Compound & System & Theory & Remark & Result \\
\hline
the gas-phase ion-pair formation e⁻ + AsOCl → AsCl⁺ + O⁻ + e⁻ & - & ωB97M-V//ωB97X-D3(BJ) & not checked against measurements & thermochemical threshold energy at 0 K 12.52 eV \\
F adsorbed on clean Cu(111), coverage 9.1 nm⁻² & reaction HF(g) → F(surface) + 1/2 H2(g), 0.66 nm² cell & rev-vdW-DF2//r2SCAN+rVV10 & r2SCAN+rVV10 missed its lab check & mean reaction energy (from zero up to this coverage) -0.01 eV \\
amorphous 2:1:2 indium-gallium-zinc oxide & O atom (bonded to 2 In and 1 Ga at 1.81 to 2.13 Å), defect-free, quenched sample 4 & LAK on r2SCAN geometries & such values missed their lab check; a learned potential made the glass & quadrupole coupling C_Q of ¹⁷O 4.91 MHz \\
wurtzite GaN with La on 41.7% of the cation sites & stress-free, one quasi-random Ga28La20N48 cell & HSE06 & this method missed its lab check & computed band gap (counting any defect levels) 2.20 eV \\
amorphous InGaZnO4 (cooled at 3 K/ps) & O atom (bonded to 2 Ga and 1 Zn; 3.57 Å from the defect) at an O vacancy (charge 0; the missing O was bonded to 1 In, 1 Ga and 1 Zn; nearest metals Ga at 1.5 Å, Zn at 1.8 Å, In at 1.8 Å, In at 3.4 Å and Zn at 3.4 Å) & r2SCAN & such values missed their lab check; a learned potential made the glass & quadrupole coupling C_Q of ¹⁷O 4.49 MHz; field-gradient asymmetry η 0.26 \\
reactant complex for gas-phase abstraction from ZnCl$_2$ by SiCl$_3$ to give ZnCl and SiCl$_4$ & doublet & PBE0-D3(BJ)//ωB97X-D3(BJ) & not checked against measurements & enthalpy at 298 K relative to the separated reactants -21.6 kJ/mol \\
polar orthorhombic (Pca2_1) ZrO$_2$, Y on 6.25% of cation sites, compensating O vacancies on 1.56% of O sites, uncompensated O vacancies on 3.12% of O sites & stress-free, one quasi-random Zr30Y2O61 cell, single domain, axis 1 the long one and 3 along the polarization as counted from fluorite & HSE06 & not checked against measurements & elastic constant C11 329 GPa; elastic constant C22 373 GPa; elastic constant C33 369 GPa; elastic constant C23 124 GPa; elastic constant C13 102 GPa; elastic constant C12 128 GPa \\
W substituting for Al at the (101)[010] symmetric tilt grain boundary in θ-CuAl2 & 1.08 solute atoms per nm² & r2SCAN + Landauer transport & this method missed its lab check on pure metals' clean boundaries; a lower structure of the clean boundary exists; may not be converged & specific resistance added to the clean boundary's 0.188 fΩ m²; specific resistance 0.857 fΩ m²; mean electron reflection probability 45.6 %; Landauer conductance per area 0.5319 ×10¹⁵ S/m² \\